Simulation summary

compound	system	theory	remark	transition-state energy relative to that on the clean surface, both referenced to the gas phase [eV]
the reaction HCOOH* → HCO* + OH* on Ir(111) precovered with 1.9 hfac per nm²	1.61 nm² cell, hfac: hexafluoroacetylacetonate	rev-vdW-DF2	this method missed its lab check on clean surfaces' barriers; the clean surface's cell may differ in width	0.09
the reaction Ru(tmm)(CO)3* → Ru(tmm)(CO)2* + CO* on Ru(10-15) precovered with 8.9 CO per nm²	1.69 nm² cell, tmm: trimethylenemethane	rev-vdW-DF2	this method missed its lab check on clean surfaces' barriers; the clean surface's value is doubtful	2.02